Simulation summary

Formula & Symmetry & measured & Functional & Bulk elastic modulus [GPa] \\
\hline
monoclinic NiPdPt2Fe2 & Cm, #8 & - & EAM (force field) & 202 \\
trigonal TlKCl2 & P-3m1, #164 & - & SevenNet-l3i5 (machine-learned potential) & 16 \\
trigonal ordered In0.5Sc0.5N & P3m1, #156 & - & SevenNet-l3i5 (machine-learned potential) & 108 \\
wurtzite SiC & - & SiC (β (cubic), F-43m): bulk modulus = 210 GPa & DFT-PBEsol & 222 \\
hexagonal MoSeTe & P-6m2, #187 & - & optB88-vdW & 52 \\
B1 VC & - & - & GFN1-xTB (tight binding) & 213 \\
orthorhombic Ag2AuPd & Pmm2, #25 & - & DFT-PBEsol & 153 \\
rhombohedral TaLaO2Se2 & R-3m, #166 & - & SevenNet-l3i5 (machine-learned potential) & 114 \\